DFT results

Compound, Symmetry, Functional, Result
Pa2H2SeS2, R-3m, r2SCAN+rVV10, Pa–H nearest-neighbor distance 2.25 angstrom; Pa–S nearest-neighbor distance 2.72 angstrom; H–Se nearest-neighbor distance 2.93 angstrom
tetragonal CaCuMg14O16, "P4/mmm, #123", r²SCAN, Mg–O nearest-neighbor distance 2.00 angstrom; Cu–O nearest-neighbor distance 2.11 angstrom; Ca–O nearest-neighbor distance 2.14 angstrom
BaNiIrGe2, I-4m2, r²SCAN, Ir–Ge nearest-neighbor distance 2.40 angstrom; Ni–Ge nearest-neighbor distance 2.40 angstrom; Ba–Ge nearest-neighbor distance 3.43 angstrom
monoclinic KPuTiO5, "C2/c, #15", r²SCAN, Ti–O nearest-neighbor distance 1.81 angstrom; Pu–O nearest-neighbor distance 2.07 angstrom; K–O nearest-neighbor distance 2.60 angstrom
monoclinic Bi2CrSe4, "C2/m, #12", r2SCAN+rVV10, Cr–Se nearest-neighbor distance 2.53 angstrom; Bi–Se nearest-neighbor distance 2.77 angstrom
Y2Pt4SnSi3, P-4m2, r²SCAN, Pt–Si nearest-neighbor distance 2.35 angstrom; Pt–Sn nearest-neighbor distance 2.61 angstrom; Y–Si nearest-neighbor distance 3.15 angstrom
cubic TaMnFeSi, "F-43m, #216", r²SCAN, Mn–Si nearest-neighbor distance 2.51 angstrom; Ta–Fe nearest-neighbor distance 2.51 angstrom; Ta–Mn nearest-neighbor distance 2.51 angstrom
orthorhombic Nb5Ru, "Cmmm, #65", r²SCAN, Nb–Ru nearest-neighbor distance 2.76 angstrom; first-neighbor distance r(Nb–Nb) 2.79 angstrom